Cu₂Mg₃Co₅O₁₀ (space group P1̄, no. 2) / r2SCAN+U / heat of formation: -1.7 eV/atom